Computed values

[r2SCAN+rVV10] rhombohedral Al2TlKCl8 (R-3): mean Bader basin volume (K) = 22.3 Å³, mean Bader basin volume (Tl) = 32.5 Å³, mean Bader basin volume (Al) = 4.5 Å³, mean Bader basin volume (Cl) = 34.1 Å³
[r²SCAN] orthorhombic Ga3Rh4Co (Pmmm): log moment slope with log volume = 0.41, hydrostatic bulk modulus = 209 GPa
[r2SCAN+rVV10] monoclinic C22H17P (P21): energy above hull = 175 meV/atom, cohesive energy = 5.28 eV/atom, density = 1.36 g/cm³
[r2SCAN+rVV10] monoclinic C6H7ClCoN2O3 (P21/c): electron mass (along b) = 14 m_e, electron mass (at 13° from a) = 16 m_e, electron mass (at 13° from the normal to the ab plane) = 48 m_e
[r²SCAN] trigonal IrTiBaO6 (P312): largest spin moment within a sphere = 1.15 μB
[r2SCAN+rVV10] orthorhombic Ag4FrCl7 (Immm): theoretical band gap with spin-orbit coupling = 0.00 eV
[r2SCAN+U+rVV10] monoclinic CrGdI6 (C2): mean Bader basin volume (Gd) = 18.1 Å³, mean Bader basin volume (Cr) = 11.9 Å³, mean Bader basin volume (I) = 46.8 Å³
[r²SCAN] hexagonal NiNb6As2 (P-62m): absorption of a small sphere in water (400 to 700 nm) = 11 μm²/μm³, absorption of a small sphere in water (700 to 1350 nm) = 4.2 μm²/μm³
[r2SCAN+rVV10] monoclinic Ta4Cr2PdSe12 (C2/m): states at the Fermi level = 0.25 per eV per atom
[r²SCAN] Pd8Ag2Al (C2/m): plasma frequency = 4.10 eV, rms Fermi velocity = 3.50 ×10⁵ m/s, resistivity times mean free path = 13.6 ×10⁻¹⁶ Ω m², lowest plasma frequency = 3.54 eV, highest plasma frequency = 4.55 eV, resistivity times mean free path along best axis = 11.9 ×10⁻¹⁶ Ω m²
[r²SCAN] ThCr2Si2-type Ir2HoSi2: elastic constant (C11) = 339 GPa, elastic constant (C12) = 151 GPa, elastic constant (C13) = 109 GPa, elastic constant (C33) = 327 GPa, elastic constant (C44) = 108 GPa, elastic constant (C66) = 157 GPa
[r²SCAN] monoclinic MgZnS2O8 (P21/c): elastic constant (C46) = 1.8 GPa
[r²SCAN] RbSn (I41/acd): shear modulus = 8.0 GPa, Young's modulus = 19.9 GPa, Poisson ratio = 0.25, density = 4.00 g/cm³, hydrostatic bulk modulus = 13.1 GPa, universal anisotropy index = 0.13
[HSE] monoclinic Sn3Te2Se (C2/c): theoretical band gap with spin-orbit coupling = 0.00 eV
[r²SCAN] Sc2NbFe9 (R-3m): formation energy = 0.00 eV per atom
[r2SCAN+rVV10] monoclinic PbTl2GeS4 (P21/c): field gradient Vzz (Pb) = -7.54 ×10²¹ V/m², field gradient's asymmetry (Pb) = 0.42, field gradient Vzz (Ge) = 3.55 ×10²¹ V/m², field gradient's asymmetry (Ge) = 0.98, quadrupole coupling size (Ge) = 16.8 MHz, highest NQR line (Ge) = 2.57 MHz
[r²SCAN] Y4RuIr (C2/c): reflectance (450 nm) = 50 %, reflectance (550 nm) = 48 %, reflectance (633 nm) = 49 %, reflectance (650 nm) = 50 %
[r2SCAN+rVV10] KHo2CuSe4 (Cmcm): elastic constant (C11) = 113 GPa, elastic constant (C12) = 33.7 GPa, elastic constant (C13) = 26.1 GPa, elastic constant (C22) = 77.0 GPa, elastic constant (C23) = 37.5 GPa, elastic constant (C33) = 97.5 GPa
[r²SCAN] orthorhombic ZrAs2 (zirconium diarsenide) (Pnma): plasma frequency = 1.76 eV, rms Fermi velocity = 4.42 ×10⁵ m/s, resistivity times mean free path = 76.5 ×10⁻¹⁶ Ω m², lowest plasma frequency = 1.14 eV, highest plasma frequency = 2.09 eV, resistivity times mean free path along best axis = 49.5 ×10⁻¹⁶ Ω m²
[r²SCAN] monoclinic CuHf2Si (P21/m): interband ε2 (3 eV) = 9.3, interband ε2 (5 eV) = 8.6
[r²SCAN] Rb3NaCd2F9 (P-3m1): mean Bader charge (Rb) = 0.91 e, mean Bader charge (Na) = 0.90 e, mean Bader charge (Cd) = 1.57 e, mean Bader charge (F) = -0.75 e
[r²SCAN] tetragonal AlAu4Ti3 (I4/mmm): reflectance (450 nm) = 43 %, reflectance (550 nm) = 48 %, reflectance (633 nm) = 53 %, reflectance (650 nm) = 54 %
[r²SCAN] K9Eu3Si12O32F2 (P-1): theoretical least direct gap = 0.85 eV
[r2SCAN+U+rVV10 shifted to the HSE06 gap] RbCoScCl6 (C2): refractive index at 589 nm (along c) = 1.72, refractive index at 589 nm (nearly perpendicular to the bc plane) = 1.75, refractive index at 589 nm (at 3° from b) = 1.75
[r2SCAN+rVV10] rhombohedral Pb2SrBr6 (R-3m): electron density of states mass = 0.68 m_e, effective density of conduction states at 300 K = 1.4e+19 per cm³, distance to the next conduction band = 0.12 eV, hole mass = 2.0 m_e, hole density of states mass = 3.4 m_e, effective density of valence states at 300 K = 1.6e+20 per cm³
[r2SCAN+rVV10] Cs8Sb2Se (Immm): electron density of states mass = 0.30 m_e, effective density of conduction states at 300 K = 4.1e+18 per cm³, distance to the next conduction band = 0.79 eV, hole mass = 1.2 m_e, hole density of states mass = 2.0 m_e, effective density of valence states at 300 K = 7.3e+19 per cm³
[r²SCAN] Y2Mg3Ga2 (C2/m): interband ε2 (0.5 eV) = 55, interband ε2 (0.75 eV) = 46, interband ε2 (1 eV) = 36, interband ε2 (1.25 eV) = 21, interband ε2 (1.5 eV) = 19, interband ε2 (2 eV) = 17
[r²SCAN] monoclinic Cu2AsS3 (Cc): elastic constant (C46) = -5.3 GPa
[r²SCAN] tetragonal AgScY (I4mm): colour CIELAB (L*) = 79, colour CIELAB (a*) = -4, colour CIELAB (b*) = 1, colour CIELAB (C*) = 4
[r²SCAN] hexagonal AlV3Nb2 (P63/mmc): reflectance (450 nm) = 58 %, reflectance (550 nm) = 58 %, reflectance (633 nm) = 60 %, reflectance (650 nm) = 60 %
[r²SCAN] orthorhombic Al2Ir3Mg (Cmmm): states at the Fermi level per eV per atom of its element (Ir 5d) = 0.19, states at the Fermi level per eV per atom of its element (Al 3p) = 0.10
[r²SCAN] monoclinic VSrCsO4 (P21/m): mean Bader basin volume (Cs) = 37.1 Å³, mean Bader basin volume (Sr) = 17.6 Å³, mean Bader basin volume (V) = 7.4 Å³, mean Bader basin volume (O) = 18.4 Å³